First-principles data

orthorhombic FeMoTa<sub>6</sub>W<sub>4</sub> (space group Imm2) / r²SCAN+rVV10 / density of states within about 0.4 eV of the Fermi level: 0.585 states/eV per atom
rhombohedral As<sub>3</sub>Ga<sub>7</sub>N<sub>2</sub>P<sub>2</sub> (space group R3m) / DFT-PBEsol / volume: 18.6 Å³ per atom